DFT results

Ca6Pd5Ag(010) slab (Cmmm, No. 65), slab thickness = 14.9 Å by HSE (remark: doubtful: it includes the strain energy of another functional's geometry) -> surface energy σ 0.70 J m⁻²
NiAu2Zn(110) slab (P4mm, No. 99), slab thickness = 4.0 Å by GGA-PBEsol -> surface energy σ 1.34 J m⁻²
NiB4(11-20) slab (R-3m, No. 166), slab thickness = 8.7 Å by PET-OMat-S (machine-learned potential) -> surface energy σ 2.00 J m⁻²
NbO2 (P-1), (010) surface, 8.6 Å film by GGA-PBEsol -> surface energy σ 0.87 J m⁻²
hcp Sn(10-11) slab (P63/mmc, No. 194), slab thickness = 10.2 Å by WC (remark: doubtful: it includes the strain energy of another functional's geometry) -> surface energy σ 0.45 J m⁻² [experiment: Sn (phase not stated): mean surface energy 0.68 J/m² (at melting point)]
MnFe5Ni4(110) slab (P4mm, No. 99), slab thickness = 3.4 Å by GGA-PBEsol -> surface energy σ 2.66 J m⁻²
BaTiPt (P4/nmm), (100) surface, 11.3 Å film by MS-PBEl (remark: doubtful: it includes the strain energy of another functional's geometry) -> surface energy σ 0.96 J m⁻²
V2CS(11-20) slab (R-3m, No. 166), slab thickness = 7.6 Å by SevenNet-l3i5 (machine-learned potential) -> surface energy σ 1.92 J m⁻²
Tl5BiSe4(110) slab (C2/m, No. 12), slab thickness = 8.3 Å by DFT-LDA (remark: doubtful: it includes the strain energy of another functional's geometry) -> surface energy σ 0.33 J m⁻²
ordered TaW0.5Mo0.5C2(11-20) slab (P3m1, No. 156), slab thickness = 5.9 Å by HSE (remark: doubtful: it includes the strain energy of another functional's geometry) -> surface energy σ 3.30 J m⁻²
YIrSi3(100) slab (I4mm, No. 107), slab thickness = 8.3 Å by r²SCAN -> surface energy σ 1.31 J m⁻²
KPdH(100) slab (Cmcm, No. 63), slab thickness = 13.6 Å by r2SCAN+SOC (remark: doubtful: it includes the strain energy of another functional's geometry) -> surface energy σ 0.34 J m⁻²
ScZrSnC(11-20) slab (P63mc, No. 186), slab thickness = 8.3 Å by PET-OMat-S (machine-learned potential) -> surface energy σ 1.58 J m⁻²
Cs5CuBi2 (R-3m), (11-20) surface, 12.9 Å film by GGA-PBEsol -> surface energy σ 0.21 J m⁻²
YbCuAs2(100) slab (P4/nmm, No. 129), slab thickness = 7.8 Å by r2SCAN+SOC (remark: doubtful: it includes the strain energy of another functional's geometry) -> surface energy σ 0.97 J m⁻²
La3CuO6(110) slab (P2/m, No. 10), slab thickness = 12.6 Å by r2SCAN+D3(BJ)-ATM -> surface energy σ 0.94 J m⁻²